Calculated properties

At the HISS level, V_Si near the interface of SiO₂ on a strain-relaxed Si₀.₇₅Ge₀.₂₅(001) substrate (1.2 Å into the Si0.75Ge0.25 from interface 1, at a site bonded to 1 Ge + 1 O + 2 Si) (remark: one site in one model; one charge is only metastable; includes a wider rearrangement of the stack; the carrier is trapped on other atoms nearby; its rebonding leaves an atom further out short of a bond; the same calculation in HSE06 missed its lab check) shows a trap energy ET − EV for the +2/+1 transition, with respect to the Si₀.₇₅Ge₀.₂₅ valence band of -1.38 eV.